{"formula": "B₂OS₂", "sg": "P6₃/mmc", "xc": "DFT-HSE06", "computed band gap [eV]": 4.12}
{"formula": "Fe₃RuS₈", "sg": "P2/m", "xc": "DFT-HSE06", "computed band gap [eV]": 2.14}
{"formula": "Al₆MoO₁₂", "sg": "R-3", "xc": "DFT-HSE06", "computed band gap [eV]": 3.43}
{"formula": "AlBN₂", "sg": "P2", "xc": "DD-RSH-CAM", "computed band gap [eV]": 4.27}